Computed values

Rh(211) with adsorbed BHOC(CF₃)(CHC(CF₃)(O)) by r2SCAN+rVV10//rev-vdW-DF2 (remark: the same calculation in rev-vdW-DF2 missed its lab check; some starts fell apart, so it may be short-lived; the slab's lower magnetic state isn't used) => ΔE_form against gas-phase BH₃, H₂O, CH₄, HF and H₂ 5.67 eV
dehydrated amorphous SiO₂ with strained, exposed Si sites and 1.4 free OH/nm², O atom (bonded to C, and to Si of the surface) of intact adsorbed butanal, coverage 0.69 per nm² by r2SCAN ΔSCF on r2SCAN+rVV10 geometries (remark: its lab check passed, but had no case like this; one small patch, and a learned potential made the glass; the surface is metastable, as it has a lower form; at best metastable, as a reacted form is lower) => O 1s CLS in the initial-state approximation, relative to the substrate peak 2.65 eV